DFT results

[DFT-r2SCAN] Ga3AlAsSb3 (Pmm2): cell parameter a = 4.262 Å, lattice parameter b = 8.532 Å, c = 6.006 Å, theoretical density = 5.143 g/cm^3, average nearest-neighbor distance ⟨d_NN⟩ = 2.563 Å, shortest Ga–X distance (X in the first shell) = 2.488 Å